DFT results

CsTe4Y3 in R-3m, no. 166, (01-15) facet by r2SCAN+rVV10 → surface energy 0.55 J/m2
Cr2GeO6 in Pnma, no. 62, (110) facet by r²SCAN → surface energy 0.72 J/m2
ScZrCu2As3 in R3m, (01-15) surface by r²SCAN → surface energy 0.65 J/m2
In2Ga3AlAs6 in P1, (10-4) surface by r2SCAN+rVV10 → surface energy 0.81 J/m2